DFT results

Crystal & Space group & Theory & Electric field gradient V$_{zz}$ at Fe [×10²¹ V/m²] & Fe quadrupolar asymmetry parameter η$_{Q}$ \\
\hline
Zn$_{2}$FeHf$_{3}$ & Cmmm & DFT-r2SCAN & -0.57 & 0.25 \\